Computed values

Within LDA, a bilayer of α-In2Se3-type Al2Se3 (fourfold side down) on α-In2Se3-type Al2Se3 (fourfold side up) in AcBbA CbBaC stacking (sites lettered from the bottom, anions in capitals) (remark: not checked against measurements) is found to have an energy relative to AcBbA BaAcB stacking of -1.20 meV per unit cell, a perpendicular distance between facing atomic planes of neighbouring layers of 3.174 Å, an interlayer shear frequency ω_S in the rigid-layer model of 13.7 1/cm and an interlayer breathing frequency ω_LB in the rigid-layer model of 24.6 1/cm.